With r2SCAN+U, we obtain for monoclinic V₃Fe₂MnO₁₂ in Cc a density of 4.52 g/cm³.

With r2SCAN+rVV10, we obtain for EuAl2Se4 in Cccm (remark: the magnetic order is undecided) a largest atomic moment of 6.92 μB, a magnetisation of 0.45 T and a lead of parallel spins over the best other order of 0.0 meV per magnetic atom.

With r2SCAN fit to orders, we obtain for monoclinic vanadium(IV) oxide in P2₁/c (transition: Curie) a mean-field Curie temperature by the fit to orders of 233 K, a Curie-Weiss temperature by the fit to orders of 233 K, a magnon bandwidth by the fit to orders of 184 meV and a spin-wave stiffness by the fit to orders of 252 meV Å². Measurements on it find a Curie-Weiss temperature of -720 K.

Calculations on cubic Cd₄Ir₄Ba₃ in I4̄3m with r2SCAN yield a net moment of 0.00 μB per atom.

Calculations on monoclinic RuNiSb₆ in C2/m with r2SCAN yield a volume of 24.6 Å³ per atom.

With r2SCAN, we obtain for monoclinic KCuC₂N₂ in C2/m a volume of 20.7 Å³ per atom.

With r2SCAN, we obtain for Rb2TaNbO6 in P4mm a density of 5.54 g/cm³, an energy above competing phases of 23 meV/atom and a cohesive energy of 6.06 eV/atom.

With PBE, we obtain for hexagonal tripotassium bismuthide in P6₃/mmc an energy of formation of -0.39 eV per atom. In the lab, it shows a formation enthalpy of -226.5 kJ/mol.

With HSE06, we obtain for rhombohedral AlFeO₂ in R3̄m a band gap by HSE06 of 0.00 eV.

Calculations on CdInCl3 in Pnma with G0W0 from r2SCAN, before the exciton yield a calculated band gap by G0W0, before the exciton of 3.99 eV.

Calculations on rhombohedral V₂MgH₆ in R3̄m with r2SCAN yield a net moment of 0.00 μB per atom.

With r2SCAN, we obtain for tetragonal Be₇Ni₂Co in P4/mmm (remark: the magnetic order is undecided) a largest atomic moment of 0.25 μB, a magnetisation of 0.00 T, a size of the spin polarisation at Fermi level of 0.0 % and a lead of parallel spins over the best other order of -4.4 meV per magnetic atom.

With r2SCAN+U, we obtain for tetragonal MnSr₂TeO₆ in I4/m a volume of 13.0 Å³ per atom.

With PBE, we obtain for tetragonal CuMnLaGe₂ in I4̄m2 a largest atomic moment of 3.22 μB, a magnetisation of 0.44 T, a size of the spin polarisation at Fermi level of 36 % and a lead of parallel spins over the best other order of 69 meV per magnetic atom.

Calculations on hexagonal LiNa₅Sb₂ in P6̄m2 (start: r²SCAN) with GW (G0W0 from r2SCAN) yield a calculated band gap of 1.63 eV.

With r2SCAN, we obtain for monoclinic Mo₂LiBO₈ in P2 an energy of formation of -2.19 eV per atom.